First-principles data

When Mg4 S1 Te3 (Amm2, No. 38) is calculated with LDA, the static dielectric constant ε_0 is 8.
When Br1 Ca2 I1 O1 (C2/m, No. 12) is calculated with GGA-PBEsol, the static dielectric constant ε_0 is 8.
When KCaSb (P4/nmm) is calculated with GGA-PBEsol, the static dielectric constant ε_0 is 13.
When Lu1 S1 Te3 Tl2 Y1 (Pm, No. 6) is calculated with GGA-PBEsol (remark: doubtful), the static dielectric constant ε_0 is 23.
When NaAg3ZrTe4 (P-43m) is calculated with GGA-PBEsol, the static dielectric constant ε_0 is 8.
We ran GGA-PBEsol on SrCaGe2Se4 (P2/m) (-2.4% biaxial strain in the (001) plane) and found that its static dielectric constant ε_0 is 40.
We ran r²SCAN on Sr3CaO4 (Pm-3m) and found that its static dielectric constant ε_0 is 39.
We ran r²SCAN on In5P3As2 (C2) (remark: doubtful) and found that its static dielectric constant ε_0 is 14.